* HfSiGe2 [P-4m2]: DFT (PBE) average DOS within approximately ±0.2 eV of the Fermi level 0.447 states/eV per atom, average v$_{F}$ 3.132 10⁵ m/s
* NiSn [Pnma], -0.75% uniaxial strain along [001]: DFT (PBEsol) average DOS within approximately ±0.2 eV of the Fermi level 0.286 states/eV per atom, strain energy 0.107 meV atom⁻¹, uniaxial stress (tension positive) -0.307 GPa